First-principles data

Q: What does r2SCAN+D3(BJ)-ATM give for Li3Al2GaS6 (C2)?
A: The average ε_∞ is 4.736.

Task: estimate the PBEsol result for ScInGa2O6 (No. 146).
Answer: average ε_∞ 4.641

Task: estimate the PBEsol result for γ-Si3N4 (Fd-3m).
Answer: average ε_∞ 5.352
Experiment gives Si3N4 (phase not stated) an electronic permittivity of 4.

Q: What does PBEsol give for Sc2AlInO6 (R3)?
A: The average ε_∞ is 4.474, the long-wavelength index of refraction (isotropic average) is 2.115 and the optical anisotropy Δn (n_e − n_o) is -0.059.

Q: What does PBEsol give for Li4SeS (P4/mmm)?
A: The average ε_∞ is 4.202, the long-wavelength index of refraction (isotropic average) is 2.050 and the optical anisotropy Δn (n_e − n_o) is 0.001.

Task: estimate the PBEsol result for Na2MgSe2 (P-4m2).
Answer: average ε_∞ 3.944, long-wavelength index of refraction (isotropic average) 1.986 and optical anisotropy Δn (n_e − n_o) -0.117

Q: What does PBEsol give for Zr2GeSiO8 (I-4)?
A: The average ε_∞ is 4.759, the long-wavelength index of refraction (isotropic average) is 2.181 and the optical anisotropy Δn (n_e − n_o) is -0.037.

Task: estimate the PBE result for ordered Ba0.5Sr0.5TiO3 (No. 225).
Answer: average ε_∞ 6.559, long-wavelength index of refraction (isotropic average) 2.561 and optical anisotropy Δn (n_e − n_o) 0.000
Measurements on Ba0.5Sr0.5TiO3 (alloy, Pm-3m) find an electronic permittivity of 5.37 (298 K, square of refractive index, film deposited at 0% OMR, refractive index squared) and a refractive index of 2.37 (film, at 600 nm, 298 K).

Q: What does PBEsol give for Al3SbAs2 (No. 36)?
A: The average ε_∞ is 10.50.

Q: What does PBEsol give for layered alpha-lithium aluminium oxide?
A: The average ε_∞ is 3.113, the long-wavelength index of refraction (isotropic average) is 1.764 and the optical anisotropy Δn (n_e − n_o) is -0.053.
Experimentally, LiAlO2 (phase not stated) has a refractive index of 1.606 (at 589 nm, along c).

Task: estimate the PBEsol result for NaBaSrO6Cl (No. 216) (remark: doubtful).
Answer: average ε_∞ 3.856

Task: estimate the PBEsol result for zinc tin trioxide (No. 12) (remark: doubtful).
Answer: average ε_∞ 4.898

Q: What does LDA give for BaPbHf2O6 (No. 107)?
A: The average ε_∞ is 5.414, the long-wavelength index of refraction (isotropic average) is 2.327 and the optical anisotropy Δn (n_e − n_o) is -0.027.